Computed values

With DFT-r2SCAN, we obtain for a Zn atom (bonded to 4 O; 3.18 Å from the defect) at interstitial H (charge -1; as H on metal; nearest metals Zn at 1.7 Å, In at 1.8 Å, Zn at 2.8 Å, In at 2.8 Å and Ga at 2.9 Å) in amorphous InGaZnO4 (remark: not checked against measurements; a learned potential made the glass; usually not the lowest form at this charge; without the cell's charged background, about 0.2 eV higher per unit of positive charge; with the core hole its sign may differ) an initial-state ΔBE(Zn 1s) vs. the Zn mean in the defect-free film of -0.51 eV and a change in the atom's initial-state Zn 1s binding energy on introducing the defect of -0.10 eV. Calculations on a Zn atom (bonded to 5 O; to 4 O without the defect; 2.35 Å from the defect) at interstitial H (charge +1; as a hydroxyl; nearest metals Zn at 2.3 Å, Ga at 2.4 Å, Ga at 2.7 Å, Zn at 2.8 Å and Zn at 3.2 Å) in non-crystalline In–Ga–Zn oxide with [In]:[Ga]:[Zn] = 1:1:4 with DFT-r2SCAN (remark: not checked against measurements; a learned potential made the glass; includes a lasting rearrangement of the glass; without the cell's charged background, about 0.2 eV higher per unit of positive charge; with the core hole its sign may differ) yield an initial-state ΔBE(Zn 1s) vs. the Zn mean in the defect-free film of -0.11 eV and a change in the atom's initial-state Zn 1s binding energy on introducing the defect of -0.05 eV.